Si dangling bond back-bonded to three Si atoms near the Al$_{2}$O$_{3}$/Si(001) interface, 0.9 Å into the Si from interface 1, the upper (001) face of Si against Al2O3, total charge 0, reaction: Si-H + NH3 → Si-NH2 + H2 by RPBE (remark: one path at one site in one model; an end point may not be fully relaxed; more than one step, with one saddle converged; not checked against measurements) → transition state (TS) energy with the non-interacting neutral passivated defect and NH$_{3}$ gas molecule as the reference 2.49 eV